DFT results

Q: What does HISS give for carbon in place of silicon close to where SiO<sub>2</sub> meets the polar surfaces of the 4H polytype of SiC (interface 2 between 4H-SiC (C face, (000-1)) and amorphous SiO<sub>2</sub>, 1.3 Å into the SiO<sub>2</sub>, 4 O nearest neighbours) (remark: one site in one model; a metastable level in HSE06; involves a charge that breaks a bond of the interface's own; the same calculation in HSE06 missed its lab check)?
A: The ε(0/-1) − E<sub>VBM</sub>, 4H-SiC is 2.95 eV.